Crystal; Case; Method; Remark; Shortest distance across the site, Si-Si (charge state +2) [Å]
a regular Si-Si bond near the interface of SiO2 on Si(001) under 1.5% biaxial tension; 1.5 Å into the Si from interface 1, at a site bonded to 1 O + 3 Si; HSE06 hybrid DFT; one site in one model; 3.70